DFT results

compound  symmetry  method  shear modulus μ [GPa]  elastic modulus (E) [GPa]
tetragonal NaNi4P3  P4/mmm  DFT (r2SCAN)  69  177